Computed values

compound	system	theory	remark	result
Ti(C$_6$H$_6$) adsorbed on C49 TiSi$_2$(021) with Si termination (a < c < b setting)	-	rev-vdW-DF2	-	net Bader charge of the adsorbate 0.88 e; ΔWF on adsorption, 1.36 nm² per adsorbate -0.83 eV; upper end of the adsorbate's harmonic vibrational spectrum 3124 1/cm
Pt(MeCp)Me3 adsorbed on bare Co(0001)	coverage 1.19 per nm², intact	r2SCAN+rVV10	at best metastable, as a reacted form is lower in r2SCAN+rVV10	net Bader charge of the adsorbate -0.16 e; adsorption-induced work function change -1.39 eV; absolute net spin population of the adsorbate from Hirshfeld analysis 0.12 μ_B
CoCp(CO)2 adsorbed on bare α-Al2O3(0001)	intact molecule, surface coverage 0.73 nm^-2	r2SCAN+rVV10	-	net Bader charge of the adsorbate -0.02 e; vacuum level shift ΔE$_{vac}$ due to adsorption -0.90 eV
ZrCl$_4$ adsorbed on the clean GaN(10$\bar{1}$0) surface	intact molecule, surface coverage 1.01 nm^-2	r2SCAN+rVV10	-	net Bader charge of the adsorbate -0.23 e; vacuum level shift ΔE$_{vac}$ due to adsorption 0.25 eV
TaF$_5$ on an initially clean (111) surface of CoSi$_2$, topmost layers Si-Co-Si	intact molecule, surface coverage 0.91 nm^-2	r2SCAN+rVV10	partly dissociated, with a bond stretched by over 18%	net Bader charge of the adsorbate -1.00 e; adsorption-induced work function change 0.13 eV
SiMe2(NMe2)2 adsorbed on bare α-quartz SiO2(0001), closed by siloxane bridges	intact molecule, surface coverage 0.70 nm^-2	r2SCAN+rVV10	-	net Bader charge of the adsorbate 0.02 e; vacuum level shift ΔE$_{vac}$ due to adsorption -0.12 eV
Ta(CH$_3$)(NH)Cl$_2$_ad on N-term. ε-TaN(10$\bar{1}$1)	-	rev-vdW-DF2	some starts fell apart, so it may be short-lived	net Bader charge of the adsorbate -0.78 e; ΔWF on adsorption, 1.12 nm² per adsorbate 0.65 eV; upper end of the adsorbate's harmonic vibrational spectrum 3334 1/cm
SiH2(NMe2)2 adsorbed on bare Rh(111)	coverage 1.01 per nm², intact	r2SCAN+rVV10	at best metastable, as a reacted form is lower in r2SCAN+rVV10	net Bader charge of the adsorbate 0.17 e; adsorption-induced work function change -1.04 eV
SiH$_2$F on CsCl-structured RuSi(110), mixed Ru/Si termination	-	rev-vdW-DF2	-	net Bader charge of the adsorbate 0.10 e; ΔWF on adsorption, 0.97 nm² per adsorbate 0.17 eV; upper end of the adsorbate's harmonic vibrational spectrum 2126 1/cm
CC(C)CHCHCC(ads) on Ru(10$\bar{1}$5)	-	rev-vdW-DF2	-	net Bader charge of the adsorbate -1.84 e; ΔWF on adsorption, 1.35 nm² per adsorbate -0.22 eV; upper end of the adsorbate's harmonic vibrational spectrum 3020 1/cm
Mo(CH3C(O)CHC(CH2)O) adsorbed on Mo(321)	-	rev-vdW-DF2	-	net Bader charge of the adsorbate -1.64 e; ΔWF on adsorption, 1.11 nm² per adsorbate -0.15 eV; upper end of the adsorbate's harmonic vibrational spectrum 3027 1/cm
atomic F adsorbed on bare Cu(111)	coverage 1.14 per nm²	r2SCAN+rVV10	-	net Bader charge of the adsorbate -0.72 e; adsorption-induced work function change 0.17 eV; absolute net spin population of the adsorbate from Hirshfeld analysis 0.00 μ_B
Ir(cyclo[CCH2CH2CHCHCH2CH2CH])(MeCp) adsorbed on Ir(111)	-	rev-vdW-DF2	-	net Bader charge of the adsorbate 0.03 e; ΔWF on adsorption, 1.61 nm² per adsorbate -1.36 eV; upper end of the adsorbate's harmonic vibrational spectrum 3035 1/cm
atomic Si adsorbed on Mo/Si-terminated tetragonal MoSi2(110)	-	rev-vdW-DF2	-	net Bader charge of the adsorbate 0.07 e; ΔWF on adsorption, 1.25 nm² per adsorbate 0.16 eV; upper end of the adsorbate's harmonic vibrational spectrum 332 1/cm
atomic O adsorbed on amorphous Si2N2O with 1.7 NH2, 3.4 OH and 3.4 NH per nm²	coverage of 0.85 × 10¹⁴ cm⁻²	r2SCAN+rVV10	one small patch, and a learned potential made the glass; the surface is metastable, as it has a lower form; a bond of the surface opens	net Bader charge of the adsorbate -1.03 e; vacuum level shift ΔE$_{vac}$ due to adsorption 0.08 eV; absolute net spin population of the adsorbate from Hirshfeld analysis 0.00 μ_B
ZrCl$_4$ on amorphous HfO$_2$ with 6.7 OH/nm²	intact molecule, surface coverage 0.84 nm^-2	r2SCAN+rVV10	one small patch, and a learned potential made the glass; a bond of the surface opens	net Bader charge of the adsorbate -0.19 e; vacuum level shift ΔE$_{vac}$ due to adsorption 1.19 eV